Computed values

With HSE06 on r2SCAN geometries, we obtain for a Zn atom (bonded to 4 O at 1.90 to 2.28 Å) in amorphous InGaZnO4 of low density (5.24 g/cm³) (defect-free, quenched sample 7) (remark: such values missed their lab check; a learned potential made the glass) a ⁶⁷Zn NMR quadrupolar coupling parameter C_Q of 30.1 MHz.